Calculated properties

crystal & space group & method & result \\
\hline
Al$_8$Cu$_4$Nd & I4/mmm, No. 139 & r2SCAN meta-GGA & R at λ = 450 nm 66 %; R at λ = 550 nm 63 %; R at λ = 633 nm 63 %; R at λ = 650 nm 63 % \\
TlPd$_3$O$_4$ & Fm$\bar{3}$m & r2SCAN meta-GGA & average QTAIM atomic volume of Tl 21.5 Å^3; average QTAIM atomic volume of Pd 16.3 Å^3; average QTAIM atomic volume of O 10.2 Å^3 \\
Tl2AcSbTe4 & P2/m & r2SCAN+rVV10 & Sb 5s orbital occupancy per atom 1.9; Sb 5s-band center vs. VBM (occupied states) -9.04 eV; Sb 5p orbital occupancy per atom 2.6; Te 5s orbital occupancy per atom 1.7; Te 5s-band center vs. VBM (occupied states) -10.89 eV; Te 5p orbital occupancy per atom 4.4 \\
Sc$_3$CuAu$_2$Zn$_3$ & P$\bar{6}$2m & r2SCAN meta-GGA & CIE 1976 lightness 81; a* coordinate in CIELAB color space -1; CIELAB b* 7; chroma C* 7 \\
Sr$_7$Sn$_3$O$_2$ & Cmmm & r2SCAN meta-GGA & resistivity–mean free path product along the worst axis 123 ×10⁻¹⁶ Ω m² \\
Gd$_2$CuSi$_3$ & Fmmm & r2SCAN meta-GGA & 5d-projected local density of states at the Fermi level per eV per gadolinium atom 0.49; 4f-projected local density of states at the Fermi level per eV per gadolinium atom 0.023; 3d-projected local density of states at the Fermi level per eV per copper atom 0.063; 3p-projected local density of states at the Fermi level per eV per silicon atom 0.091 \\
SrFe$_6$Ge$_6$ & P6/mmm & r2SCAN meta-GGA & imaginary part of the interband dielectric function at 0.5 eV 56; imaginary part of the interband dielectric function at 0.75 eV 49; imaginary part of the interband dielectric function at 1 eV 35; imaginary part of the interband dielectric function at 1.25 eV 30; imaginary part of the interband dielectric function at 1.5 eV 25; imaginary part of the interband dielectric function at 2 eV 20 \\
MgAg$_6$Zn & P$\bar{6}$m2 & r2SCAN meta-GGA & real part of the dielectric constant at a wavelength of 633 nm -22; imaginary part of the dielectric function at 633 nm 4.3 \\